At the r²SCAN+rVV10 level, Ge(100) 2×1 with both atoms of every dimer bearing one H, and Br in place of 3.1 H per nm² (1.28 nm² supercell) (remark: from a provisional projection) shows an avg. ICOHP (Ge–Ge back bonds, intact), before modification, surface Ge binding 1 added Br of -5.08 eV and a bond-averaged ICOHP for intact back bonds from surface Ge with 1 added Br to neighboring Ge, after modification of -5.03 eV.
At the harmonic transition-state theory on r²SCAN+rVV10//rev-vdW-DF2 level, the reaction HCOOH* → COOH* + H* on Mo(110) precovered with 4.5 N(CH3)2 per nm² (1.12 nm² cell) (remark: the same calculation in rev-vdW-DF2 missed its lab check on clean surfaces' barriers; the layer rearranges into a higher form than its reference, and a lower one may exist; any barrier to entering the layer is left out) shows a log₁₀ of the reaction probability per gas-surface collision at 300 °C, without blocking by the layer of 0.0.
At the ωB97X-D3(BJ) level, the product complex for the gas-phase ligand-exchange reaction MoF6 + GeH4 → MoHF5 + GeH3F (spin multiplicity 1) shows a molar entropy at 298 K and 1 bar referenced to the isolated reactants of -113.9 J/(mol K) and a net charge of the first reactant fragment from Hirshfeld population analysis of -0.30 e.
According to r²SCAN+rVV10, an O atom (in HO2; bonded to H and O, and to Ti of the surface; donating an H bond to O) of the adsorbed product of the step OH* + H2O2 → OOH* + H2O on hydroxylated anatase TiO2(001), with 4.7 terminal OH per nm² (coverage 0.78 per nm²) (remark: the real surface's full reconstruction is left out; the product may have lower forms) has an O–H bond length of 1.01 Å, a bond distance R(O–O) of 1.45 Å, an adsorbate–surface O–Ti bond length of 2.08 Å, a H-to-acceptor separation in the H bond donated to oxygen of 1.65 Å and a height relative to the topmost heavy atom of the surface before adsorption of 0.4 Å.
According to HSE06 hybrid DFT, a Pt interstitial (Pt_i) in wurtzite AlN (P63mc) (zero net charge) has a d(Pt–Al) for the 2nd closest Al atom of 2.30 Å and a Pt–Al stretching force constant for the 2nd nearest Al atom of 11.4 eV/Å².
At the harmonic transition-state theory on optB88-vdW//rev-vdW-DF2 level, the reaction Ni(iPr-dad)2* → Ni(CH3CH(CH3)NCHCHNC(CH3)CH3)(iPr-dad)* + H* on Ni(111) (iPr-dad: 1,4-diisopropyl-1,4-diazabutadiene) (remark: the same calculation in rev-vdW-DF2 missed its lab check on barriers; close to its periodic image, so may depend on the cell's size; the barrier may be far too high, as the path may not begin at the reactant's lowest pose) shows a base-10 logarithm of the per-site reverse rate constant in s⁻¹ at 300 °C and unit coverages of -1.0.
According to RPBE//rev-vdW-DF2, AlH3(N(CH3)3) on Ni2Al3(10-11), Al termination (remark: the same calculation in rev-vdW-DF2 missed its lab check on binding energies) has an adsorption free energy in the harmonic approximation at 200 °C and 10 Pa of 0.11 eV, an adsorption free energy in the harmonic approximation at 300 °C and 10 Pa of 0.39 eV and an adsorption free energy in the harmonic approximation at 400 °C and 10 Pa of 0.67 eV.
According to HSE06 hybrid DFT, nitrogen substituting for oxygen near the interface of amorphous HfO2 on amorphous InGa3Zn2O8 (2.3 Å into the amorphous InGa3Zn2O8 from interface 1, at a site bonded to 2 Ga + 1 In, Fermi level at the VBM of amorphous InGa3Zn2O8, against N2 molecules and O2 molecules) (remark: one site in one model; includes a wider rearrangement of the stack; not checked against measurements) has a formation energy of the 0 charge state of 4.28 eV.
According to r2SCAN meta-GGA, interstitial O near the interface of amorphous HfO2 on amorphous InGaZn4O7 (0.1 Å into the amorphous HfO2 from interface 2, bonded to 1 O at charge +2, bonded to 2 Hf + 1 In at charge -2, Fermi level at the VBM of amorphous InGaZn4O7, against O2 molecules) (remark: one site in one model; not checked against measurements) has a formation energy of the +1 charge state of -0.23 eV and a formation energy of the 0 charge state of 0.63 eV.
According to PBEsol on rescaled r²SCAN geometries, a free-standing 1.11 nm thick (110) film of cubic TaC (Fm-3m) (7 atomic layers thick, [001] transport direction, T = 300 K) (remark: not checked against measurements) has a ballistic conductance per width G/W at -0.2 eV relative to the Fermi level of 10.5 G₀/nm, a ballistic conductance per width G/W at -0.1 eV relative to the Fermi level of 9.93 G₀/nm, a ballistic conductance per width G/W at +0.1 eV relative to the Fermi level of 10.7 G₀/nm and a ballistic conductance per width G/W at +0.2 eV relative to the Fermi level of 10.9 G₀/nm.
At the r2SCAN meta-GGA level, near-interface Ge dangling bond (back bonds: 2 Ge, 1 O) in HfO2 on Ge(001) (0.4 Å into the Ge from interface 2, the lower (001) face of Ge against HfO2, total charge 0, reaction: Ge-H + H′2 → Ge-H′ + HH′) (remark: one path at one site in one model; an end point may not be fully relaxed; more than one step, with one saddle converged; not checked against measurements) shows a backward barrier of 0.63 eV.
According to DD-PBE0 on HSE06 geometries, a Si-for-La substitution (Si_La) in A-type La2O3 (charge 0, spin 1/2, about Cs symmetry, nucleus: La with 7 O at 2.35 to 2.76 Å, 4.06 Å from the atom with the most spin, mean of 2 alike) (remark: this charge is never the stable one; probably depends on the cell's size) has a Voronoi atomic spin population ρ of 0.003 electrons.
According to HSE06 on r²SCAN geometries, an O atom (neighbours Zn at 1.94 Å (which has 4 O), Zn at 2.00 Å (4 O), In at 2.14 Å (5 O), Zn at 2.18 Å (4 O); 2.32 Å from the defect) at an O vacancy holding two H (charge 0; as two H on metals; the missing O was bonded to 3 In and 1 Zn; nearest metals In at 2.0 Å, Zn at 2.3 Å, In at 2.5 Å, In at 2.5 Å and Zn at 2.6 Å) in amorphous In-Ga-Zn-O (In:Ga:Zn = 2:1:3) (remark: such values missed their lab check; a learned potential made the glass) has a ¹⁷O C_Q of 2.26 MHz and an EFG asymmetry parameter η of 0.53.
At the harmonic transition-state theory on optB88-vdW//rev-vdW-DF2 level, the elementary step Ir(hfac)(CO)2* → Ir(CF3C(O)CC(CF3)O)(CO)2* + H* on CO-precovered Ir(111) (5.6 CO/nm²) (1.61 nm² cell, hfac: hexafluoroacetylacetonate) (remark: the same calculation in rev-vdW-DF2 missed its lab check on clean surfaces' barriers; may be too fast, as any rise to the separated fragments isn't counted) shows a log10(kf/s⁻¹) at 200 °C of 5.4, a log10(kf/s⁻¹) at 300 °C of 6.8, a log10(kf/s⁻¹) at 400 °C of 7.8 and a log₁₀ of the reaction probability per gas-surface collision at 300 °C, without blocking by the layer of -0.1.
According to HSE06 on r²SCAN+rVV10 geometries, ZrSSe(Se-Zr-S)/ZrS2 in AbC BcA stacking, ZrSSe on top and its atoms listed from the bottom (stacking listed bottom to top, anions in uppercase, layers strained to a common in-plane lattice constant) (remark: not checked against measurements) has a calculated band-gap energy of 1.27 eV.
According to rev-vdW-DF2//r²SCAN+rVV10, the etch reaction InF3(s) + 2 N2H4(g) → InF3(N2H4)2(g) of bulk InF3 (R-3c) (remark: only r2SCAN+rVV10 has a lab check's verdict) has a ΔE_rxn per atom removed (overall reaction) of 0.32 eV.